Computed values

formula & symmetry & functional & result & lab value \\
\hline
CsMnFeS$_3$ & C222$_1$, #20 & HSE06 hybrid DFT & calculated minimum direct energy gap 1.98 eV & - \\
tripotassium vanadate & I-42m, #121 & HSE06 hybrid DFT & calculated minimum direct energy gap 5.52 eV & - \\
Ba$_2$BeF$_6$ & I4/mmm, #139 & r2SCAN0 & calculated minimum direct energy gap 10.78 eV; crystallographic density D$_x$ 5.40 g/cm3 & - \\
K$_3$LuBr$_6$ & P-31c, #163 & HSE06 hybrid DFT & calculated minimum direct energy gap 5.87 eV & - \\
CH5PO & C2/m & HSE06+D3 & calculated minimum direct energy gap 3.87 eV; crystallographic density D$_x$ 1.32 g/cm3 & - \\
TlAcSe2 & P63/mmc & r2SCANh & calculated minimum direct energy gap 3.01 eV; crystallographic density D$_x$ 7.05 g/cm3; energy relative to the most stable decomposition products 12 meV atom⁻¹ & - \\
La$_2$Lu$_4$O$_9$ & C2/m, #12 & HSE06 hybrid DFT & calculated minimum direct energy gap 5.42 eV & - \\
Cs$_2$PtHg & Fm-3m, #225 & HSE06 hybrid DFT & calculated minimum direct energy gap 1.00 eV & - \\
RbAuSe & Cmcm, #63 & HSE06 hybrid DFT & calculated minimum direct energy gap 2.99 eV & - \\
calcium zirconium oxide & R3c, #161 & HSE06 hybrid DFT & calculated minimum direct energy gap 6.20 eV; crystallographic density D$_x$ 4.52 g/cm3; energy relative to the most stable decomposition products 9 meV atom⁻¹ & CaZrO3 (perovskite type, Pnma): density 4.621 g/cm³ (X-ray cell volume) \\
KLiS & P6$_3$/mmc, #194 & HSE06 hybrid DFT & calculated minimum direct energy gap 3.83 eV & - \\
CsAu & Pm-3m & HSE06 hybrid DFT & calculated minimum direct energy gap 1.63 eV & - \\
HfW2O6 & P42/mnm & HSE06 hybrid DFT & calculated minimum direct energy gap 0.43 eV & - \\
Ca$_3$Cu$_2$O$_4$Cl$_2$ & I4/mmm, #139 & r2SCAN+rVV10 & calculated minimum direct energy gap 1.30 eV & - \\
Mn$_2$SiSe$_4$ olivine & - & r2SCAN meta-GGA & calculated minimum direct energy gap 1.09 eV & - \\
Sr2IrNbO6 & P2_1/m & HSE06 hybrid DFT & calculated minimum direct energy gap 1.89 eV & - \\